DFT results

SnAg<sub>2</sub>CaS<sub>4</sub> [I-42m]
functional: r2SCAN+rVV10
formation energy: -0.80 eV per atom

SiTeS [C2/m], (101) surface
functional: r²SCAN
surface energy: 0.02 J/m²

V<sub>6</sub>SnO<sub>12</sub> [R-3]
functional: r2SCAN+U
remark: the magnetic order is undecided
magnetic moment: 0.53 μB per atom

CuZnW2O8 [P1]
functional: r2SCAN+U
formation energy: -1.91 eV per atom